Cl transport along the coincidence interface of Cu(111) with SiO₂(0001) (α-quartz, O-terminated), 4:1 supercell match, relative rotation 0°, with the strain (2.8% and 2.8%) applied to SiO₂ by RPBE (remark: the same calculation in r2SCAN missed its lab check; an idealized interface) -> relative energy of substitutional Cl, referenced to the most stable Cl state there 0.20 eV, energy of substitutional Cl paired with an Cu-site vacancy, relative to the lowest-energy Cl state there 0.00 eV, Cl interstitial(cy) energy relative to the Cl ground-state configuration there 0.44 eV
Cl diffusion along the coincidence interface of Cu(111) with Al-terminated wurtzite AlN(0001), 13:9 supercell match, relative rotation 13.9°, with the strain (-2.2% and -2.2%) applied to AlN by RPBE (remark: the same calculation in r2SCAN missed its lab check; an idealized interface) -> relative energy of substitutional Cl, referenced to the most stable Cl state there 0.00 eV, energy of substitutional Cl paired with an Cu-site vacancy, relative to the lowest-energy Cl state there 0.45 eV, Cl interstitial(cy) energy relative to the Cl ground-state configuration there 1.47 eV